Simulation summary

With r2SCAN, we obtain for Bi substituting for Si at the MoSi2(110)/Si(111) interface (sheet concentration of 1.95×10¹⁴ atoms/cm²) (remark: a lone dopant may differ; an idealized interface; this method failed its lab check) an electron injection barrier at the contact of 0.19 eV and a hole barrier height of 0.59 eV.
Calculations on a NbP(001) (I41md)/Ag3PSe4(010) (Pmn21) Schottky contact with r2SCAN+rVV10 with HSE06 band edges (remark: this method failed a lab check: a barrier's change between two metals on one substrate) yield a Schottky barrier Φn of 0.57 eV and a Schottky barrier Φp of 0.76 eV.